Simulation summary

Calculations on the point defect V_Mg in MgO in Fm-3m (charge -1, spin 1/2, about C4v symmetry, nucleus: O with 5 Mg at 1.99 to 2.06 Å, 3.06 Å from the atom with the most spin, mean of 4 alike) with hybrid DFT (HSE06) (remark: HSE06, which gave the structure, may spread the hole too far) yield a ¹⁷O Fermi contact term of -2.94 MHz, a ¹⁷O anisotropic hfi parameter (A∥ − a)/2 of -5.20 MHz, a quadrupolar coupling constant χ of oxygen-17 of 1.16 MHz, an EFG asymmetry parameter η of 0.42, an atomic spin population (Voronoi partitioning) of 0.029 electrons and a net s-electron spin within the atom's projector augmented-wave sphere of 0.001 electrons.